Relaxed structures from a DFT study of these cases, among others:
- the reaction 1/2 N2(g) → N(surface) on initially bare Mo(211), after adsorbing 1.0 N per nm²
- the reaction N(g) → N(surface) on initially bare Mo(211), after adsorbing 1.0 N per nm²
- the reaction NH3(g) → N(surface) + 3/2 H2(g) on initially bare Mo(211), after adsorbing 1.0 N per nm²
- the removal of one surface atom as Mo(g) on initially bare Mo(211), after adsorbing 1.0 N per nm²
- the removal of one surface atom as Mo(g) on bare Mo(211)
- the reaction 1/2 N2(g) → N(surface) on initially bare Mo(211), after adsorbing 2.1 N per nm²
- the reaction N(g) → N(surface) on initially bare Mo(211), after adsorbing 2.1 N per nm²
- the reaction NH3(g) → N(surface) + 3/2 H2(g) on initially bare Mo(211), after adsorbing 2.1 N per nm²

They can include metastable forms and reference structures, such as a clean host or a free molecule. Learned potentials proposed many of the starting structures, and made any amorphous part.

The surface at one coverage (Mo64N16, net moment 0.3 μB), relaxed in r2SCAN+rVV10 with the first 24 atoms held:
80
Lattice="10.8912 0 0 0 8.8926 0 0 0 28" pbc="T T F"
Mo 1.815 2.223 2
Mo 4.538 2.223 2
Mo 7.261 2.223 2
Mo 9.984 2.223 2
Mo 1.815 6.67 2
Mo 4.538 6.67 2
Mo 7.261 6.67 2
Mo 9.984 6.67 2
Mo 0.908 0 3.284
Mo 3.63 0 3.284
Mo 6.353 0 3.284
Mo 9.076 0 3.284
Mo 0.908 4.446 3.284
Mo 3.63 4.446 3.284
Mo 6.353 4.446 3.284
Mo 9.076 4.446 3.284
Mo 0 2.223 4.567
Mo 2.723 2.223 4.567
Mo 5.446 2.223 4.567
Mo 8.168 2.223 4.567
Mo 0 6.67 4.567
Mo 2.723 6.67 4.567
Mo 5.446 6.67 4.567
Mo 8.168 6.67 4.567
Mo 9.985 0.017 5.831
Mo 1.831 4.403 5.838
Mo 4.537 4.44 5.819
Mo 7.284 4.466 5.845
Mo 7.274 8.885 5.825
Mo 1.835 0.041 5.857
Mo 4.533 0.009 5.876
Mo 9.989 4.428 5.869
Mo 1.032 6.668 6.937
Mo 6.475 2.21 7.009
Mo 9.06 2.217 7.144
Mo 3.603 6.653 7.063
Mo 3.662 2.222 7.229
Mo 6.409 6.674 7.164
Mo 9.096 6.684 7.151
Mo 0.937 2.218 7.271
Mo 5.409 4.301 8.381
Mo 5.35 0.178 8.508
Mo 8.117 4.509 8.53
Mo 10.81 4.604 8.456
Mo 10.845 8.764 8.458
Mo 2.65 0.03 8.606
Mo 2.659 4.371 8.552
N 10.731 6.656 8.579
Mo 8.111 8.858 8.563
N 5.247 2.237 8.724
N 6.497 7.507 9.016
N 1.034 3.065 9.158
Mo 4.628 6.582 9.412
Mo 9.978 2.226 9.633
Mo 1.707 6.576 9.608
Mo 7.136 2.23 9.735
Mo 9.554 6.681 10.148
Mo 4.122 2.16 10.373
N 7.882 5.619 10.399
N 2.424 1.145 10.467
Mo 6.743 7.256 10.941
Mo 6.034 4.679 11.05
Mo 0.868 8.809 11.028
Mo 1.241 2.72 11.095
Mo 3.703 8.316 11.121
Mo 9.025 0.195 11.151
Mo 8.874 4.081 11.301
Mo 3.196 5.219 11.39
N 10.57 1.532 11.549
N 4.894 6.498 11.532
N 4.449 3.725 11.629
N 2.073 7.167 11.612
N 7.157 3.095 11.655
N 10.226 7.577 11.925
Mo 6.362 1.268 11.996
Mo 0.287 5.821 11.952
N 4.536 0.937 12.098
N 1.703 4.27 12.162
N 7.414 8.634 12.272
N 9.953 4.579 12.676

The surface at one coverage (Mo64N16, net moment 0.3 μB), relaxed in r2SCAN+rVV10 with the first 24 atoms held:
80
Lattice="10.8912 0 0 0 8.8926 0 0 0 28" pbc="T T F"
Mo 1.815 2.223 2
Mo 4.538 2.223 2
Mo 7.261 2.223 2
Mo 9.984 2.223 2
Mo 1.815 6.67 2
Mo 4.538 6.67 2
Mo 7.261 6.67 2
Mo 9.984 6.67 2
Mo 0.908 0 3.284
Mo 3.63 0 3.284
Mo 6.353 0 3.284
Mo 9.076 0 3.284
Mo 0.908 4.446 3.284
Mo 3.63 4.446 3.284
Mo 6.353 4.446 3.284
Mo 9.076 4.446 3.284
Mo 0 2.223 4.567
Mo 2.723 2.223 4.567
Mo 5.446 2.223 4.567
Mo 8.168 2.223 4.567
Mo 0 6.67 4.567
Mo 2.723 6.67 4.567
Mo 5.446 6.67 4.567
Mo 8.168 6.67 4.567
Mo 1.828 4.434 5.822
Mo 4.553 4.465 5.826
Mo 7.268 8.856 5.834
Mo 9.986 8.881 5.811
Mo 1.837 0.013 5.855
Mo 9.988 4.45 5.86
Mo 7.277 4.487 5.869
Mo 4.537 8.875 5.876
Mo 6.447 2.206 6.949
Mo 1.044 6.653 7.013
Mo 9.04 2.216 7.055
Mo 0.943 2.205 7.157
Mo 3.657 2.225 7.164
Mo 3.625 6.666 7.152
Mo 9.103 6.671 7.209
Mo 6.379 6.682 7.278
Mo 2.676 4.402 8.436
Mo 10.85 8.755 8.418
Mo 5.317 0.174 8.521
Mo 5.411 4.312 8.461
Mo 10.771 4.627 8.531
Mo 8.088 8.821 8.528
Mo 2.63 0.043 8.554
N 5.271 2.216 8.625
Mo 8.101 4.469 8.554
N 10.78 6.656 8.703
N 1.029 3.043 8.962
N 6.454 7.523 9.148
Mo 10.018 2.138 9.407
Mo 7.172 2.135 9.613
Mo 4.547 6.638 9.654
Mo 1.694 6.549 9.852
Mo 3.961 2.282 10.14
Mo 9.405 6.776 10.165
N 2.335 1.259 10.465
N 7.983 5.539 10.605
Mo 1.188 3.11 10.863
Mo 0.607 0.194 10.968
Mo 6.473 4.299 11.041
Mo 6.761 7.231 11.075
Mo 3.626 4.686 11.158
Mo 3.393 8.558 11.305
Mo 8.786 0.632 11.389
Mo 9.247 3.892 11.372
N 10.443 1.99 11.484
N 5.279 5.912 11.509
N 7.598 2.585 11.611
N 1.785 4.948 11.577
N 1.744 7.559 11.71
Mo 5.755 1.415 11.88
N 4.782 3.147 11.884
N 9.896 7.926 11.86
Mo 0.168 6.263 12.025
N 7.14 8.732 12.149
N 4.49 0.164 12.629
N 10.014 4.807 12.734

The surface at one coverage (Mo64N16, net moment 0.1 μB), relaxed in r2SCAN+rVV10 with the first 24 atoms held:
80
Lattice="10.8912 0 0 0 8.8926 0 0 0 28" pbc="T T F"
Mo 1.815 2.223 2
Mo 4.538 2.223 2
Mo 7.261 2.223 2
Mo 9.984 2.223 2
Mo 1.815 6.67 2
Mo 4.538 6.67 2
Mo 7.261 6.67 2
Mo 9.984 6.67 2
Mo 0.908 0 3.284
Mo 3.63 0 3.284
Mo 6.353 0 3.284
Mo 9.076 0 3.284
Mo 0.908 4.446 3.284
Mo 3.63 4.446 3.284
Mo 6.353 4.446 3.284
Mo 9.076 4.446 3.284
Mo 0 2.223 4.567
Mo 2.723 2.223 4.567
Mo 5.446 2.223 4.567
Mo 8.168 2.223 4.567
Mo 0 6.67 4.567
Mo 2.723 6.67 4.567
Mo 5.446 6.67 4.567
Mo 8.168 6.67 4.567
Mo 4.533 0.002 5.849
Mo 9.982 0.007 5.824
Mo 1.822 4.407 5.843
Mo 4.543 4.456 5.814
Mo 7.272 8.873 5.847
Mo 1.83 0.04 5.853
Mo 9.989 4.427 5.857
Mo 7.277 4.469 5.851
Mo 1.02 6.644 6.945
Mo 6.48 2.192 6.997
Mo 9.066 2.206 7.117
Mo 3.616 6.662 7.061
Mo 3.646 2.243 7.188
Mo 6.411 6.693 7.217
Mo 9.101 6.66 7.171
Mo 0.926 2.231 7.261
Mo 5.406 4.321 8.412
Mo 10.857 8.737 8.425
Mo 2.649 0.065 8.539
Mo 5.298 0.198 8.491
Mo 8.109 4.474 8.501
Mo 2.65 4.354 8.551
Mo 10.785 4.598 8.569
N 10.736 6.655 8.608
N 5.286 2.244 8.682
Mo 8.089 8.793 8.657
N 6.438 7.566 9.098
N 0.976 3.045 9.168
Mo 4.573 6.631 9.448
Mo 9.956 2.109 9.579
Mo 1.746 6.572 9.603
Mo 7.146 2.184 9.736
Mo 3.902 2.394 10.122
Mo 9.474 6.694 10.131
N 7.952 5.509 10.374
N 2.442 1.248 10.613
Mo 6.235 4.588 10.924
Mo 6.326 8.155 11.048
Mo 0.906 8.796 10.996
Mo 3.51 8.428 11.125
Mo 1.047 3.021 11.19
Mo 9.071 4.009 11.168
Mo 3.548 4.993 11.335
Mo 9.021 0.214 11.361
N 5.292 6.316 11.37
N 10.648 1.46 11.487
N 2.115 7.126 11.625
N 7.462 3.096 11.713
N 4.599 3.361 11.785
Mo 0.497 5.829 11.809
N 10.186 7.514 11.839
Mo 5.918 1.888 12.002
N 4.9 0.203 12.217
N 1.999 4.425 12.239
N 7.479 0.352 12.33
N 10.515 4.113 12.337
